Computed values

HSE06 on r2SCAN geometries predicts that a Zn atom (neighbours O at 1.98, 2.00 and 2.02 Å; H at 1.59 Å; nearest metal In at 2.87 Å; 1.59 Å from the defect) at an O vacancy holding one H (charge +1; as H on metal; the missing O was bonded to 1 In and 2 Zn; nearest metals Zn at 2.0 Å, Zn at 2.2 Å, In at 2.5 Å, Zn at 3.0 Å and In at 3.1 Å) in amorphous InGaZnO_x (In/Ga/Zn molar ratio 2/1/3) (remark: such values missed their lab check; a learned potential made the glass) has a C_Q(⁶⁷Zn) of -22.7 MHz and a η<sub>Q</sub> of 0.34.
r2SCAN with HSE06 band edges predicts that the Sb<sub>Ca</sub> defect in fluorite CaF<sub>2</sub> (remark: the host's gap may be too narrow) has a (-/+) CTL above the VBM of 6.81 eV, a (-/+) CTL below the CBM of 2.64 eV, a (2-/-) CTL above the VBM of 7.33 eV and a (2-/-) CTL below the CBM of 2.11 eV.
r²SCAN gives an O atom (bonded to 3 In and 1 Zn; 2.26 Å from the defect) at interstitial H (charge -1; as a hydroxyl; nearest metals In at 2.4 Å, In at 2.7 Å, In at 2.7 Å, In at 2.7 Å and In at 2.8 Å) in amorphous In-Zn oxide (In:Zn = 5:1) (remark: such values missed their lab check; a learned potential made the glass; it may ionize in a larger cell; metals trap two of the electrons, and in HSE06 such forms are almost never as stable as charge +1; the sign means little, as η is near 1) a nuclear quadrupole coupling constant C_Q of ¹⁷O of 1.94 MHz and a η<sub>Q</sub> of 0.99.
ωB97M-V/SMD//B3LYP-D4 gives the cleavage of the Si–N bond of the silicon nitride cluster model Si(NH<sub>2</sub>)<sub>3</sub>-NH<sub>2</sub> by HCl in aqueous solution (3 more waters included explicitly, 1 mol dm⁻³ etchant with its components already associated, proceeds directly with no adduct) (remark: this method missed its lab check) a ΔE<sub>elec</sub> of the reactant complex vs. separated reactants of -95.9 kJ mol⁻¹, an electronic energy of the transition state relative to the separated reactants (Si-Cl forms and Si-N breaks) of -40.6 kJ/mol and a ΔE<sub>el</sub>(separated reactants → product complex) of -118.1 kJ mol⁻¹.
LAK on r2SCAN geometries predicts that an O atom (bonded to 2 In, 1 Ga and 1 Zn; 2.87 Å from the defect) at interstitial H (charge -1; as H on metal; nearest metals Ga at 1.5 Å, Ga at 2.5 Å, Ga at 2.6 Å, Zn at 3.2 Å and Ga at 3.4 Å) in a-InGaZnO<sub>4</sub> (low density, 5.53 g/cc) (remark: such values missed their lab check; a learned potential made the glass; usually not the lowest form at this charge; includes a lasting rearrangement of the glass) has a nuclear quadrupole coupling constant C_Q of ¹⁷O of -2.05 MHz.
RPBE//rev-vdW-DF2 gives a layer of Co adatoms on the Co/Si-terminated (100) surface of CoSi (supercell area of 1.17 nm²) (remark: not checked against measurements; the surface itself rearranges; lies above a mixture of thinner and denser layers in rev-vdW-DF2; may include the slab's own magnetism) an E<sub>f</sub> per adsorbate at 7.7 nm⁻² (average, referenced to bulk Co) of 0.62 eV and an E<sub>f</sub> per adsorbate at 10.2 nm⁻² (average, referenced to bulk Co) of 0.59 eV.
r2SCAN+rVV10 predicts that tetragonal (P42/nmc) HfO2 with Si on 6.25% of the cation sites (clamped to the polar phase's (001) plane at +3% biaxial strain, in its own lowest orientation, one quasi-random Hf30Si2O64 cell) (remark: this method missed its lab check; the tetragonal cell is distorted, and is tetragonal only on average) has a mean static relative permittivity at constant strain of 19.5, a clamped static out-of-plane κ for a fourfold axis lying in the film plane of 21.0, a smallest principal static relative permittivity, strain-clamped of 16.4, a second-largest principal static permittivity at constant strain of 20.7 and a maximum principal value of the clamped static dielectric tensor (constant strain) of 21.4.
transition-state theory on r2SCAN+rVV10 predicts that the reaction C3H9Si* + H2 → C3H10Si + H* at a full inhibitor layer of hexamethyldisilazane (bound by SiMe3(NHSiMe3) + H* → SiC3H9* + SiC3H11N; 2.7 per nm²) on amorphous Al2O3 with 7.2 OH per nm² (1.11 nm² cell, gas at 10 Pa) (remark: this method missed its lab check on layers' densities and losses; one patch of a glass that a learned potential made; the slab has a lower form; with estimated vibrations) has a log10 of the site-normalised net rate (s⁻¹) at 150 °C, parallel reactions not considered of -24.5, a log10 of the site-normalised net rate (s⁻¹) at 250 °C, parallel reactions not considered of -19.4, a log10 of the site-normalised net rate (s⁻¹) at 350 °C, parallel reactions not considered of -15.9 and a log10 of the site-normalised net rate (s⁻¹) at 450 °C, parallel reactions not considered of -13.3.
r2SCAN+rVV10 predicts that substrate-free 1L 2H-WS<sub>2</sub> containing an intralayer Ti interstitial (remark: the same atoms are lower as another defect; such values missed their lab check) has a (0/+) CTL above the VBM of 0.23 eV, a (0/+) CTL below the CBM of 1.74 eV, a Fermi-level position of the +1/0 charge-state transition, with the vacuum level as zero of -5.72 eV, a (-/0) CTL above the VBM of 1.52 eV, a (-/0) CTL below the CBM of 0.45 eV and a Fermi-level position of the 0/-1 charge-state transition, with the vacuum level as zero of -4.43 eV.
ωB97X-D3(BJ) gives gaseous SbO2⁻ (singlet, anion of: antimony dioxide) a net Hirshfeld charge on the Sb atom of 0.19 e and a Hirshfeld charge on each O atom of -0.60 e.
r²SCAN gives a Ga atom (bonded to 4 O; 3.46 Å from the defect) at interstitial H (charge +1; as a hydroxyl; nearest metals Zn at 2.4 Å, Zn at 2.4 Å, In at 2.7 Å, In at 3.4 Å and Ga at 3.5 Å) in amorphous InGaZnO_x (In/Ga/Zn molar ratio 2/2/1) (remark: not checked against measurements; a learned potential made the glass; without the cell's charged background, about 0.2 eV higher per unit of positive charge; with the core hole its sign may differ) a ΔE<sub>B</sub>(Ga 1s, initial state) with respect to the pristine-film Ga average of -0.13 eV and a change in the atom's initial-state Ga 1s binding energy on introducing the defect of 0.10 eV.
r2SCAN+rVV10 gives MoCl5 adsorbed on a full inhibitor layer of benzoic acid (bound by PhCOOH + NH2* → C7H5O2* + NH3; 4.3 per nm²) on a-Si<sub>3</sub>N<sub>4</sub> surface bearing 4.3 NH<sub>2</sub> groups and 4.3 NH groups per nm² (surface cell area 1.16 nm²) (remark: not checked against measurements; one patch of a glass that a learned potential made; the slab has a lower form) a molecular adsorption energy (negative if bound) of -0.66 eV.
HSE06 predicts that Ni2NbSn (space group Fm-3m) (r2SCAN structure) (remark: the lattice has imaginary phonons at 295 K in one or more functionals) has an average Fermi velocity of 6.52 ×10⁵ m/s.
HSE06 predicts that the Ce<sub>Y</sub> defect in cubic Y<sub>2</sub>O<sub>3</sub> (site 8a, first coordination shell 6 × O, average site–O distance 2.28 Å) (remark: not checked against measurements) has a ZPL for capture of a valence-band hole (initial charge state 0) of 3.11 eV, a structural relaxation energy after a defect of charge 0 captures a hole of 1.18 eV, a mean phonon energy E<sub>ph</sub> for capture of a hole by the 0 charge state of 65 meV, a lower bound to the Huang-Rhys S factor for hole capture at a centre in charge state 0 of 18.1, a classical barrier for nonradiative hole capture in charge state 0 of 0.79 eV and a PL peak position for radiative hole capture by the 0 charge state of 1.93 eV.
r2SCAN+rVV10 predicts that SiCl4 adsorbed on hydroxylated monoclinic HfO2(001), with 7.6 bridging OH per nm² (coverage 0.95 per nm², intact) has a shortest adsorbate–surface Cl–Hf distance of 2.73 Å, a shortest adsorbate–surface Si–O distance of 1.64 Å, a closest H···Cl hydrogen-bonding contact, surface O-H as donor of 2.24 Å and a largest change in Si-Cl bond length on adsorption of 0.326 Å.
optB88-vdW//rev-vdW-DF2 gives CH3C(O)CHC(CH2)O adsorbed on Rh(111) precovered with 2.5 I per nm² (1.57 nm² cell) (remark: the same calculation in rev-vdW-DF2 missed its lab check on clean surfaces) an E<sub>f</sub> [CH<sub>4</sub>(g)/H<sub>2</sub>O(g)/H<sub>2</sub>(g) reference] of 4.21 eV.